When kesterite ZnCu2GeS4 (under biaxial strain of -1.5% in the (110) plane) is calculated with r²SCAN, the average volume per atom is 18.2 Å3/atom.

We ran SG4 on Ag2CdGeSeTe3 in Cm and found that its average volume per atom is 29.6 Å3/atom.

We ran r²SCAN on Ba3CaTa2O9 in P-3m1 and found that its average volume per atom is 14.7 Å3/atom.

When hexagonal Ta2SiC in #194 is calculated with r²SCAN, the average volume per atom is 13.7 Å3/atom.

We ran GGA-PBEsol on CaLaPtCu in Amm2 and found that its average volume per atom is 23.4 Å3/atom.

When AuAlS2 in I-42d is calculated with MACE-MPA-0+D3(BJ) (machine-learned potential) (remark: doubtful: it relaxed to a cell whose proportions differ from the given one's by over 8%), the average volume per atom is 20.5 Å3/atom.

When tetragonal Ru2MoSi in #123 is calculated with GGA-PBEsol, the average volume per atom is 13.3 Å3/atom.

When La2TeSeS in P2/m is calculated with LDA, the average volume per atom is 31.9 Å3/atom.

We ran vdW-DF3-opt1 on cubic Sn8HgZn3 in #221 and found that its average volume per atom is 25.5 Å3/atom.

We ran MACE-MPA-0 (machine-learned potential) on rhombohedral ZnMgSSe in #160 (at a pressure of 0.5 GPa) and found that its average volume per atom is 23.4 Å3/atom.

We ran PET-OMAD-S (machine-learned potential) on CsCl-type RuSi (-1.2% [111] uniaxial strain) and found that its average volume per atom is 12.3 Å3/atom.

We ran PET-OMAD-S (machine-learned potential) on orthorhombic PdCs2S2 in #71 and found that its average volume per atom is 27.9 Å3/atom.

We ran GGA-PBEsol on Ti2PtLiIn2 in P-6m2 and found that its average volume per atom is 17.0 Å3/atom.

When rhombohedral Sc2BiLaO6 in #146 is calculated with LDA, the average volume per atom is 13.0 Å3/atom.

We ran HSE on rhombohedral GaAcF6 in #166 and found that its average volume per atom is 12.9 Å3/atom.

When tetragonal SnCeO4 in #123 is calculated with HSE, the average volume per atom is 12.0 Å3/atom.